Simulation summary

Within r2SCAN, a neutral gallium vacancy (V$_{Ga}$) (site 2 of 3) in Ga$_{3}$Al$_{4}$As$_{6}$Sb (Imm2, orthorhombic) (pure-element reservoirs, 28-atom supercell) is found to have a ΔE$_{f}$ of 3.80 eV.

A neutral scandium antisite on the zinc site (Sc$_{Zn}$) (site 2 of 3) in Sc$_{6}$Zn$_{5}$Si (Cmmm, orthorhombic) (pure-element reservoirs, 36-atom supercell) was studied in r2SCAN, where its ΔE$_{f}$ equals 1.61 eV.

Neutral antisite nickel on the palladium sublattice (Ni_Pd) in Ir1 Ni2 Pd1 Si2 (No. 99) (24-atom cell, μi = μi(pure element)) was studied in PET-OMat-S (machine-learned potential), where its ΔE$_{f}$ equals 0.50 eV.

Within SOGGA, a neutral Zr vacancy (site 2 of 2) in Zr4TiIn5 (P4/mmm) (40-atom cell, from the pure elements) (remark: doubtful: it includes the strain energy of another functional's geometry) is found to have a ΔE$_{f}$ of 1.80 eV.